Crystal  Case  Method  Remark  Relative energy with respect to the ferroelectric Pca2_1 phase [meV per formula unit]
monoclinic (P21/c) ZrO2 with La on 12.5% of the cation sites and Ta on 12.5% of the cation sites  stress-free, one quasi-random Zr24La4Ta4O64 cell  r2SCAN  not checked against measurements; the polar phase is strongly distorted  10.3
Mg-substituted Pbca ZrO2 (antipolar orthorhombic), Mg/(all cations) = 6.25%, compensating O vacancy site fraction = 3.12%  fully relaxed, single Zr30Mg2O62 SQS  PBEsol  not checked against measurements  -7.2
P42/nmc-phase ZrO2 whose cation sites are 3.12% Pb and whose O sites are 1.56% vacant, the vacancies compensating the dopant  fully relaxed, single Zr31PbO63 SQS  LDA  the same calculation in r2SCAN+rVV10 missed its lab check  10.7
HfO2:Mg (9.38 cat%) in the monoclinic P21/c phase with compensating V_O on 4.69% of sites  fully relaxed, single Hf29Mg3O61 SQS  PBEsol  not checked against measurements  -50.9